GGA-PBE predicts that A15 V₃Sb has a G of 80 GPa and a tensile modulus of 207 GPa.

HSEsol predicts that ordered Mg₀.₇₅Zn₀.₂₅Se (Pm) has a total magnetic moment per atom of 0.00 Bohr magnetons per atom.